Calculated properties

With r²SCAN+rVV10, we obtain for SrBi₂ [P2₁/m] a compression modulus of 34 GPa.
With r2SCAN meta-GGA, we obtain for Ti₃Ga₃C₅ [P6₃/mmc] a compression modulus of 198 GPa.
Calculations on Ga2Te3 [Cc] with r²SCAN+rVV10 yield a compression modulus of 30 GPa.
With r2SCAN meta-GGA, we obtain for Mg₂MoO₅ [C2/m] a compression modulus of 54 GPa.
Calculations on LaSb₃O₉ [Cmcm] with r2SCAN meta-GGA yield a compression modulus of 150 GPa.
Calculations on ScIr₇ [Fm3̄m] with r2SCAN meta-GGA yield a compression modulus of 323 GPa.
Calculations on SrMgP2O7 [P21/c] with r2SCAN meta-GGA yield a compression modulus of 68 GPa.
With r2SCAN meta-GGA, we obtain for CoGaGe2 [Cmcm] a compression modulus of 117 GPa.
With r2SCAN meta-GGA, we obtain for Ba4Al5 [P63/mmc] a compression modulus of 29 GPa.
Calculations on ScOsP [R3] with r2SCAN meta-GGA yield a compression modulus of 205 GPa.
With r2SCAN meta-GGA, we obtain for Fe₄Co₈GaSi₃ [R3̄m] a compression modulus of 228 GPa.
Calculations on Ni₃S₈ [R3̄] with r2SCAN meta-GGA yield a compression modulus of 76 GPa.
With r²SCAN+U, we obtain for MgVO₂ [R3̄m] a compression modulus of 175 GPa.
With r2SCAN meta-GGA, we obtain for Pr₄CuS₃ [I4/mmm] a compression modulus of 79 GPa.
Calculations on PtZn7Ge8As12P4 [P1] with r2SCAN meta-GGA yield a compression modulus of 74 GPa.
With r2SCAN meta-GGA, we obtain for Sc₂Zr₂Co₂In₅ [P2/m] a compression modulus of 86 GPa.
Calculations on Mg8CrIr7F48 [R-3] with r2SCAN meta-GGA yield a compression modulus of 32 GPa.
With DFT (PBEsol), we obtain for MnIn17Al18P36 [Pm] a compression modulus of 76 GPa.
Calculations on Na₂AgF₄ [P2₁/c] with r2SCAN meta-GGA yield a compression modulus of 46 GPa.
Calculations on Y₂₄Al₇IrO₄₈ [P1] with r2SCAN meta-GGA yield a compression modulus of 149 GPa.
Calculations on CuGaSnSe₄ [I4̄] with r²SCAN+rVV10 yield a compression modulus of 43 GPa.
Calculations on Na₂AgAlP₂ [Ibam] with r²SCAN+rVV10 yield a compression modulus of 51 GPa.
Calculations on Mn₂FeZnN [P4/mmm] with r2SCAN meta-GGA yield a compression modulus of 144 GPa.
Calculations on Fe3Co4Ge [P4/mmm] with r2SCAN meta-GGA yield a compression modulus of 201 GPa.
With r²SCAN+rVV10, we obtain for Li₂Sn₂Se₃ [P2₁/c] a compression modulus of 23 GPa.
Calculations on ZrTa24W7 [Fm-3m] with r2SCAN meta-GGA yield a compression modulus of 218 GPa.
With r2SCAN meta-GGA, we obtain for ThSi2 [P6/mmm] a compression modulus of 114 GPa.
Calculations on Sr3Al3Si2 [Cmcm] with r2SCAN meta-GGA yield a compression modulus of 47 GPa.
Calculations on Zr7SnO16 [P1] with r2SCAN meta-GGA yield a compression modulus of 155 GPa.
Calculations on L12 TiCo₃ [Pm3̄m] with r2SCAN meta-GGA yield a compression modulus of 201 GPa.
Calculations on Cs3Bi7Se12 [Cm] with r2SCAN meta-GGA yield a compression modulus of 28 GPa.
With r2SCAN meta-GGA, we obtain for ScTi₃O [Pm3̄m] a compression modulus of 131 GPa.